DFT results

rev-vdW-DF2 gives CH3 on Ru(0001) precovered with 0.25 ML O in hcp sites, (2×2) cell (0.99 intact molecules per nm²) (remark: not checked against measurements) an adsorption energy (negative if bound) of -2.07 eV.